According to r2SCAN meta-GGA, Zr2Fe (C2/m) has a largest local spin moment inside an integration sphere of 1.76 μ_B.

At the r2SCAN meta-GGA level, LuAgSn (P-62m) shows a Vzz(Lu) of 7.93 ×10²¹ V/m², a η of the EFG at Lu of 0.99, a magnitude of the Lu quadrupole coupling constant of 669 MHz, a max. NQR freq. (Lu) of 128 MHz, a Vzz(Ag) of -0.73 ×10²¹ V/m² and a η of the EFG at Ag of 0.25.

According to r²SCAN+rVV10 shifted to the HSE06 gap, BaSiAs2 (I-42d) has a no(589 nm) of 3.90 and a refractive index at 589 nm for light polarized along c of 3.44.

At the r2SCAN meta-GGA level, K6PaO6 (R-3) shows a basal-plane hole effective mass of 31 m_e and a c-axis hole effective mass of 26 m_e.

At the r²SCAN+U+rVV10 level, K2MnSnI6 (R-3) shows a magnitude of the Mn quadrupole coupling constant of 2.53 MHz, a max. NQR freq. (Mn) of 0.758 MHz, a Vzz(Sn) of 1.14 ×10²¹ V/m², a η of the EFG at Sn of 0.11, a Vzz(I) of 32.1 ×10²¹ V/m² and a η of the EFG at I of 0.15.

According to r2SCAN meta-GGA, Ta2Mn3Fe (R-3m) has an elastic constant C11 of 309 GPa, an elastic constant C12 of 97.6 GPa, an elastic constant C13 of 101 GPa, an elastic constant C33 of 359 GPa, an elastic constant C44 of 116 GPa and an elastic constant C14 of 11.6 GPa.

At the r2SCAN meta-GGA level, Y6P5 (C2/m) shows an interband ε2 at 3 eV of 8.2 and an interband ε2 at 5 eV of 8.1.

At the r2SCAN meta-GGA level, La2YAlO (P4/mmm) shows a ρλ product along the least favorable axis of 16.4 ×10⁻¹⁶ Ω m².

According to r2SCAN meta-GGA, TiTa2Nb2 (C2/m) has a total DOS at the Fermi energy calculated with SOC of 1.55 per eV per atom and a spin-orbit-corrected cohesive energy E_coh of 6.46 eV atom⁻¹.

According to r2SCAN meta-GGA, BaMnS2 (P4/nmm) has a Curie–Weiss θ of -616 K.

According to r²SCAN+rVV10, MgSiF6·6H2O (P21/c) has an effective mass of electrons of 0.58 m_e.

At the r²SCAN+U level, In2CrSbO8 (Cmmm) shows an energy offset ΔE to the next same-spin valence band of 0.13 eV.